DFT results

formula  case  method  remark  share of the conduction band minimum on layer 1 from the bottom [%]  share of the conduction band minimum on layer 2 from the bottom [%]  share of the conduction band minimum on layer 3 from the bottom [%]  share of the conduction band minimum on layer 4 from the bottom [%]
4-layer stack of MoSi2N4 in AbBcBbA CaAbAaC AbBcBbA BcCaCcB stacking  bottom-up stacking notation, uppercase anions  HSE06 on r2SCAN+rVV10 geometries  not checked against measurements  0.00  0.00  0.00  100